Calculations on an O atom (bonded to 3 Ga; 3.67 Å from the defect) at interstitial H (charge -1; as H on metal; nearest metals Ga at 1.7 Å, Ga at 1.8 Å, Ga at 2.6 Å, Ga at 2.9 Å and Ga at 3.2 Å) in amorphous form of Ga2O3 with HSE06 on r2SCAN geometries (remark: such values missed their lab check; a learned potential made the glass; usually not the lowest form at this charge) yield a C_Q (e²qQ/h) of ¹⁷O of 5.43 MHz.

Calculations on an O atom (bonded to 3 Ga at 1.85 to 1.91 Å) in non-crystalline In-Ga oxide of metal composition In:Ga = 1:2 (no defects, quench #4) with HSE06 on r2SCAN geometries (remark: such values missed their lab check; a learned potential made the glass) yield a C_Q (e²qQ/h) of ¹⁷O of 5.61 MHz.

Calculations on the electron-impact appearance of TiCl3⁺ from gaseous TiCl3(hmds), with neutral hmds and 2 e⁻ as co-products (hmds: bis(trimethylsilyl)amido) with PBE0-D3(BJ)//ωB97X-D3(BJ) (remark: not checked against measurements) yield a thermochemical threshold at 0 K of 12.65 eV.

With HSE06 on r2SCAN geometries, we obtain for Ag_i diffusion in hexagonal vanadium(III) nitride (P-6m2) (remark: not checked against measurements; a lower path may be missing; a hybrid on so coarse a k-mesh is unreliable in a metal) an activation energy for migration in three dimensions of 1.15 eV.

Calculations on a Ga atom (bonded to 5 O; to 4 O without the defect; 2.52 Å from the defect) at interstitial H (charge -1; as a hydroxyl; nearest metals Ga at 2.3 Å, Ga at 2.5 Å, Ga at 2.5 Å, Zn at 3.0 Å and Zn at 3.5 Å) in non-crystalline Ga-Zn oxide of metal composition Ga:Zn = 1:2 with HSE06 on r2SCAN geometries (remark: such values missed their lab check; a learned potential made the glass; metals trap two of the electrons, and in HSE06 such forms are almost never as stable as charge +1) yield a ⁷¹Ga NMR quadrupolar coupling parameter C_Q of 21.2 MHz.

Calculations on solid In(C4H10NO)(Me)2 (C4H10NO has SMILES CNCCC[O-]) (molecular crystal, s.g. P21, 2 f.u. per primitive cell, hypothetical, gallium-analogue packing) with PBE0-D4//rev-vdW-DF2 (remark: the same calculation in rev-vdW-DF2 missed its lab check on differences between like compounds; melting and decomposition are ignored; this method overstates metal-organics' vapor pressures, on average over tenfold; the real compound may be bridged, and far less volatile) yield a log10 vapour pressure (Pa) at 100 °C of 1.0.

Calculations on a Ga atom (bonded to 4 O; to 5 O without the defect; 2.59 Å from the defect) at interstitial H (charge -1; as a hydroxyl; nearest metals Ga at 2.3 Å, Ga at 2.5 Å, Ga at 2.6 Å, Ga at 2.7 Å and Ga at 2.7 Å) in amorphous In-Ga oxide (In:Ga = 1:5) with LAK on r2SCAN geometries (remark: such values missed their lab check; a learned potential made the glass; metals trap two of the electrons, and in HSE06 such forms are almost never as stable as charge +1; includes a lasting rearrangement of the glass) yield a ⁷¹Ga NMR quadrupolar coupling parameter C_Q of -14.8 MHz.

Calculations on the reaction Hf(N(CH3)2)2(NH2)(Cp)* → Hf(HN(CH3)2)(N(CH3)2)Cp(NH)* on Hf/N-terminated HfN(100) with RPBE//rev-vdW-DF2 (remark: this method puts whole depositions too far uphill) yield a ΔE_rxn (species adsorbed separately) of 0.66 eV.

Calculations on the band of the umbrella of CH3 bonded to O (3 modes per cell) at the reacting site before the step O-Hf(OMe)3* + H2S → O-Hf(OMe)2(SH)* + MeOH (earlier: Hf(OMe)4 monomer binds at O-H and loses OMe as MeOH) on α-cristobalite SiO2(101) with 4.9 single silanols per nm² (1.6 nm² cell) with rev-vdW-DF2 (remark: not checked against measurements) yield an infrared intensity per cell for polarization perpendicular to the surface of 1.0 km/mol.

With RPBE//rev-vdW-DF2, we obtain for *HCHO → *CH2 + *O on the Si/Ti-terminated Ti5Si3(0001) facet (remark: not checked against measurements; the program warned about an electronic state; an adsorbed atom has sunk below the surface) a ΔE_rxn (species adsorbed separately) of -2.12 eV.

With HSE06 on r2SCAN geometries, we obtain for an O atom (bonded to 3 In and 1 Zn; 2.89 Å from the defect) at an O vacancy (charge +2; the missing O was bonded to 3 In and 1 Zn; nearest metals In at 2.2 Å, Zn at 2.2 Å, In at 2.5 Å, In at 2.5 Å and Zn at 3.2 Å) in non-crystalline In-Zn oxide of metal composition In:Zn = 1:2 (remark: such values missed their lab check; a learned potential made the glass; includes a lasting rearrangement of the glass) a C_Q (e²qQ/h) of ¹⁷O of -3.76 MHz.

Calculations on the reaction Br* + H* → HBr(g) (recombinative desorption) at the two atoms of one dimer (Ge-Br and Sn-H) on Cl/Ge(001)-(2×1), Cl-covered everywhere but the reaction site (lateral cell area of 2.56 nm²) with r2SCAN+rVV10 (remark: this method missed its lab check on barriers) yield an activation energy barrier (Ea) of 1.30 eV, a reverse activation energy from the adsorbed products of 0.20 eV and an overall reaction barrier, maximum energy rise from any state to a subsequent state, including product desorption of 1.71 eV.

With rev-vdW-DF2, we obtain for the reaction Ti(CH3)(Cp)* → Ti(CH3)* + (Cp)* on Si/Ti-terminated C54-TiSi2(131) (axes a < b < c) (remark: the saddle has no imaginary mode on a rigid slab; the surface itself rearranges; the barrier may be too low, as DFT didn't follow the whole path; a much lower path may exist; DFT didn't follow the whole path) a stretched Ti-C bond length in the TS geometry (bond breaking) of 3.28 Å, a net Bader charge of the adsorbate at the transition state of 0.00 e and an E_ZPE(TS) − E_ZPE(IS) of -0.03 eV.

Calculations on Ti2AlC (P63/mmc) (MAX-phase structure, in shear on (10-10) along [-12-10], other stresses relaxed) with RPBE (remark: not checked against measurements) yield an engineering shear strain γ at the ideal shear strength of 21 %.

With r2SCAN+rVV10, we obtain for Sn-alloyed polar Pca2₁ Hf0.5Zr0.5O2 with Sn on 6.25% of cation sites (biaxially strained (+2%) (001) film, single Hf15Zr15Sn2O64 SQS, coherent polarization reversal, O-crossing path through Pbcm (cation planes traversed)) (remark: this method missed its lab check; real films switch at far lower fields) an Ec (intrinsic, max. path slope, forward) of 15.0 MV/cm and an intrinsic coercive field from the maximum slope of the switching path, backward of 15.1 MV/cm.

With RPBE//rev-vdW-DF2, we obtain for CH3* → CH2* + H* on CoSi(100), Co/Si termination, 6.8 CH3 per nm² precoverage (lateral cell area: 1.17 nm²) (remark: the layer rearranges into a higher form than its reference, and a lower one may exist) an activation energy from the adsorbed reactant of 0.53 eV and an activation barrier for the back reaction starting from separately adsorbed products of 0.14 eV.